DFT results

Within r2SCAN with HSE06 band edges, Pd_i in monoclinic gallia (remark: further charges may be stable) is found to have an emission width at 300 K (hole capture at charge +1) of 0.63 eV.